First-principles data

## Ru3Ir intermetallic (space group P-6m2), (11-20)-oriented surface, 6.7-Å-thick slab
r²SCAN results
surface formation energy: 3.58 J/m^2